First-principles data

PBEsol on HSE06 geometries run on cubic Y2O3, calcium dopant on an yttrium site next to a hafnium dopant on an yttrium site (Ca_Y–Hf_Y), charge -1, spin 1/2, on the Y site with 6 O at a mean 2.28 Å and the Y site with 6 O at a mean 2.28 Å, about C1 symmetry, nucleus: Y with 6 O at 2.24 to 2.38 Å, 3.79 Å from the atom with the most spin (remark: hardly checked against measurements for such a metal; the orbital term is left out, and may be large; the isotropic part lacks core polarization) finished: ⁸⁹Y isotropic hyperfine coupling constant = -22.5 MHz, A_dip(⁸⁹Y) (A∥ = A_iso + 2A_dip) = -2.36 MHz